First-principles data

Q: What does DFT-r2SCAN give for Li_Si in β-SiC?
A: The Bader charge on Li for defect charge state q = 0 is 0.86 e, the Bader charge on Li for defect charge state q = -1 is 0.85 e and the Bader charge on Li for defect charge state q = -2 is 0.84 e.